Calculated properties

crystal, space group, system, functional, remark, result, experimental value
SnGeSi4, Imm2, "biaxial ε_∥ = -0.75%, (001) plane", GGA-PBEsol, -, "energy difference ΔE with respect to the unstrained lattice 1.142 meV/atom; average in-plane normal stress (+ tensile, − compressive) -1.050 GPa", -
Sc2BN3, P3m1, -, GGA-PBEsol, -, calculated lowest direct bandgap 2.346 eV, -
AgCo, P3m1, -, WC, -, net magnetization 0.83 μB/atom, -
lead monoxide, -, "free-standing 2D crystal, uniaxial strain ε_yy = -1.5%, y in-plane and ⊥ shortest lattice vector", HSE06@PBE, -, calculated band-gap energy 3.54 eV, -
Co3Ru3Nb2, P-4m2, -1% [100] uniaxial strain, PET-OMat-S (machine-learned potential), -, energy difference ΔE with respect to the unstrained lattice 0.719 meV/atom; σ_uniaxial (tensile > 0) -1.629 GPa, -
SnPbLi2, P4/mmm, -3% [110] uniaxial strain, GGA-PBE, -, σ_uniaxial (tensile > 0) -1.311 GPa, -
Al2InSb2As, P3m1, -, PBEsol+D3(BJ), doubtful: it includes the strain energy of another functional's geometry, ΔE_f -0.08 eV/atom, -
LiCrPBr, P3m1, -, GGA-PBEsol, -, cell length a 3.519 Å; cell parameter along the c axis 6.475 Å; density 4.059 g/cc; avg. NN distance r_NN 2.506 Å; minimum first-shell coordination distance d_min of Li 2.596 Å; longest Li bond length in the first coordination shell 2.803 Å, -
wurtzite aluminium antimonide, -, "biaxial ε_∥ = -1.5%, (10-10) plane", GGA-PBEsol, -, softest optical mode frequency at q = 0 (negative if unstable) 39.32 cm-1, -
AuCuAg, I4mm, -, GGA-PBEsol, -, D(E) averaged from about 0.2 eV below to about 0.2 eV above E_F 0.298 states/eV per atom, -
SnAgFeSb, Pmn21, -, GGA-PBE, -, ΔE_f 0.21 eV/atom, -
NiIrCl6, C2, -, LDA, -, D(E) averaged from about 0.2 eV below to about 0.2 eV above E_F 0.644 states/eV per atom; spin polarization ratio near the Fermi energy 80.72 %; max. atomic spin moment m_s 0.957 μB, -
AlB5As6, Amm2, -, PBE+D3, -, average volume per atom 19.6 Å³/atom, -
SiGe11, P3m1, -, GGA-PBEsol, -, average volume per atom 22.8 Å³/atom, -
MoZrSiGe, P4/mmm, -, PET-OMAD-S (machine-learned potential), -, average volume per atom 16.0 Å³/atom, -
Ge7Se6Te, C2/m, external pressure of 4.5 GPa, LAK, -, average volume per atom 22.8 Å³/atom, -
C15 Pt2Ca, -, -, GGA-PBE, -, compression modulus 134 GPa, -
CsLiClI, R3m, -, GGA-PBE, -, average volume per atom 35.4 Å³/atom, -
body-centered cubic molybdenum, -, -, GGA-PBE, -, D(E) averaged from about 0.2 eV below to about 0.2 eV above E_F 0.622 states/eV per atom; Fermi-surface average of v_F 7.977 10⁵ m/s, -
alpha-PbO2-type germanium oxide, -, -, HSE06@PBE, -, calculated lowest direct bandgap 3.626 eV, "GeO2 (rutile, P42/mnm): band gap 4.68 eV"
TaW3S4Se4, P3m1, -, GFN1-xTB (tight binding), -, average volume per atom 17.8 Å³/atom, -
MoTi, Cmmm, -, r²SCAN, doubtful: it includes the strain energy of another functional's geometry, total-energy difference E − E_Cmme -59.83 meV/atom, -
AlGa2As3, Imm2, +1.6% [010] uniaxial strain, GW (G0W0 from PBEsol), -, calculated band-gap energy 1.58 eV, -
WSSe, P-6m2, P-6m2 order with 35% unlike pairs, PBE+D3(BJ), -, density 8.780 g/cc; avg. NN distance r_NN 2.462 Å; cell length a 3.214 Å; cell parameter along the c axis 24.93 Å, -
Cu3In, P-3m1, -, vdW-DF, doubtful, D(E) averaged from about 0.2 eV below to about 0.2 eV above E_F 0.315 states/eV per atom, -
CuFeLa4O8, Cmmm, "biaxial ε_∥ = +0.8%, (010) plane", GGA-PBEsol, -, "max. atomic spin moment m_s 2.674 μB; energy difference ΔE with respect to the unstrained lattice 1.604 meV/atom; average in-plane normal stress (+ tensile, − compressive) 2.456 GPa", -
In4CN3, Pm-3m, -, GGA-PBEsol, -, average volume per atom 12.7 Å³/atom, -
Zn3Cd2S3Se2, R3m, "biaxial ε_∥ = -1.6%, (0001) plane", SevenNet-0 (machine-learned potential), -, "energy difference ΔE with respect to the unstrained lattice 3.995 meV/atom; average in-plane normal stress (+ tensile, − compressive) -1.694 GPa", -
CoRuSi4, R-3m, -, GGA-PBE, doubtful: it includes the strain energy of another functional's geometry, ΔE_f -0.36 eV/atom, -
zincblende tin monocarbide, F-43m, -, GGA-PBEsol, -, average volume per atom 15.9 Å³/atom, -
MnCoCaO4, Pnma, -, PBE+U, -, "calculated E_g sampled on the k-grid (possibly larger than the full-zone gap, set to 0 when less than 0.1 eV) 0.58 eV", -
titanium orthosilicate, Pmma, "biaxial ε_∥ = +0.75%, (001) plane", GGA-PBE, -, average volume per atom 20.9 Å³/atom, -